Simulation summary

loss of one H from SiHOC(CH3)(CHC(CH3)(O))* to form SiOC(CH3)(CHC(CH3)(O))* and H* on platinum (111)
functional: harmonic transition-state theory on r2SCAN+rVV10//rev-vdW-DF2
remark: the same calculation in rev-vdW-DF2 missed its lab check on barriers
log10 of the forward rate constant in s⁻¹ (200 °C): 9.7
log10 of the forward rate constant in s⁻¹ (300 °C): 10.3
log10 of the forward rate constant in s⁻¹ (400 °C): 10.7
log10 of the backward rate constant in s⁻¹ (300 °C, per site at unit coverages): 8.6

a-InGaZnO (In:Ga:Zn = 4:1:1), O atom (bonded to 2 In and 2 Zn; 3.13 Å from the defect) at interstitial H (charge -1; as a hydroxyl; nearest metals In at 2.6 Å, In at 2.7 Å, In at 2.8 Å, Zn at 3.2 Å and In at 3.2 Å)
functional: r²SCAN
remark: such values missed their lab check; a learned potential made the glass; it may ionize in a larger cell; metals trap two of the electrons, and in HSE06 such forms are almost never as stable as charge +1
quadrupole coupling C_Q of ¹⁷O: -2.41 MHz
field-gradient asymmetry η: 0.81

individual tin adatom on the surface of monolayer 1T-SnS2
functional: rev-vdW-DF2
remark: the same calculation in r2SCAN+rVV10 missed its lab check on barriers
hopping diffusion barrier in the easiest direction: 0.322 eV

amorphous gallium zinc oxide with an atomic Ga:Zn ratio of 1:1, Zn atom (bonded to 4 O; 3.89 Å from the defect) at an O vacancy holding one H (charge +1; as H on metal; the missing O was bonded to 1 Ga and 3 Zn; nearest metals Zn at 1.7 Å, Zn at 2.0 Å, Ga at 2.1 Å, Zn at 2.9 Å and Ga at 3.4 Å)
functional: r²SCAN
remark: not checked against measurements; a learned potential made the glass; without the cell's charged background, about 0.2 eV higher per unit of positive charge; with the core hole its sign may differ
initial-state Zn 1s binding-energy shift (relative to its element's mean in the defect-free film): 0.14 eV
initial-state Zn 1s binding-energy shift (relative to the same atom without the defect): -0.05 eV

dissociation of adsorbed CH3CH2I into adsorbed C2H5 and I on F-precovered Mo(110) (10.7 F atoms per nm²), slab area 1.12 × 10⁻¹⁴ cm² per cell
functional: harmonic transition-state theory on optB88-vdW//rev-vdW-DF2
remark: the same calculation in rev-vdW-DF2 missed its lab check on clean surfaces' barriers; the layer has a lower arrangement that the search missed; the layer rearranges into a higher form than its reference, and a lower one may exist; further bonds break past the saddle
log10 of the forward rate constant in s⁻¹ (200 °C): 11.1
log10 of the forward rate constant in s⁻¹ (300 °C): 11.4
log10 of the forward rate constant in s⁻¹ (400 °C): 11.6

H-covered Si(110) with one adatom bound to each topmost Si, etch step (*Si)(*SiH)2SiH + H2O2(g) → (*SiH)2SiH(OH) + *Si(OH) (H2O2 breaking the Si-Si back bond), simulation box with 1.25 nm² in-plane area
functional: HSE06-D3(BJ)//r2SCAN+rVV10
remark: not checked against measurements
reaction energy (from the separated reactants to the product): -4.19 eV

MgO, Mg-site Pt (Pt_Mg), total magnetization (μB): 1 for q = +1, 2 for q = 0
functional: HSE06
mass-weighted displacement ΔQ between the charge states (+1/0): 1.63 amu^½ Å
largest displacement of an atom between the charge states (+1/0): 0.17 Å

amorphous In-Ga-Zn oxide (In:Ga:Zn = 1:3:2), O atom (bonded to 3 Ga; 3.63 Å from the defect) at interstitial H (charge -1; as a hydroxyl; nearest metals Zn at 2.4 Å, Ga at 2.4 Å, In at 2.7 Å, Zn at 2.8 Å and Zn at 2.8 Å)
functional: r²SCAN
remark: such values missed their lab check; a learned potential made the glass; metals trap two of the electrons, and in HSE06 such forms are almost never as stable as charge +1
quadrupole coupling C_Q of ¹⁷O: 4.88 MHz
field-gradient asymmetry η: 0.62

gas-phase reaction Ir(CH3O)F5 + CH3OH → Ir(CH3O)2F4 + HF
functional: transition-state theory with Eckart tunneling on r2SCAN-D4//ωB97X-D3(BJ)
remark: the same calculation in ωB97M-V missed its lab check on rates; one step's saddle wasn't found in DFT; strong spin-orbit coupling is left out
log10 of the rate constant in cm³ molecule⁻¹ s⁻¹ (100 °C, high-pressure limit): -29.1
log10 of the rate constant in cm³ molecule⁻¹ s⁻¹ (200 °C, high-pressure limit): -25.7
log10 of the rate constant in cm³ molecule⁻¹ s⁻¹ (300 °C, high-pressure limit): -23.5
log10 of the rate constant in cm³ molecule⁻¹ s⁻¹ (400 °C, high-pressure limit): -21.9

polar orthorhombic (Pca21) ZrO2 with Nd on 6.25% of the cation sites and compensating vacancies on 1.56% of the O sites, (001)-oriented film at 0% biaxial strain, single Zr30Nd2O63 special quasirandom structure, lowest unconstrained polarization-switching path found for 32 formula units
functional: r2SCAN+rVV10
remark: not checked against measurements
switching barrier: 25.0 meV per formula unit

β-Si3N4(0001) with NH2 and NH coverages of 6.0 and 6.0 nm⁻², band of the antisymmetric deformation of CH3 bonded to O (4 modes per cell) at the reacting site after the step N-H* + Si(nPr)(OMe)3 → N-Si(nPr)(OMe)2* + MeOH, computational cell 1.5 nm² in area
functional: PBEsol
remark: not checked against measurements; the product may have lower forms
infrared intensity (per cell, field normal to the surface): 3.4 km/mol

thermal ALD of NiSi on Ni/Si-terminated NiSi(010) (axes b < a < c) from Ni(iPr-amd)2, then SiCl4, then H2, doses: 10 Pa for 2 s then 100 Pa for 10 s then 100 Pa for 10 s, with 5 s purges, iPr-amd: N,N'-diisopropylacetamidinate
functional: a mean-field microkinetic model on rev-vdW-DF2 (worse than guessing on published processes)
remark: this model missed its lab check; growth from the precursor alone may be false; the precursor already loosens a ligand as it lands; the model has no sink for the precursor's carbon, so any that stays limits growth; saturation is unsure, as dense layers rebuild the surface; no growth of NiSi, with solid Si3N4 favoured; that may be false, as this functional puts deposition too far uphill
net Ni growth per cycle (100 °C): 0.00 atoms/nm²
net Si growth per cycle (100 °C): 0.00 atoms/nm²
net Ni growth per cycle (200 °C): 0.00 atoms/nm²
net Si growth per cycle (200 °C): 0.00 atoms/nm²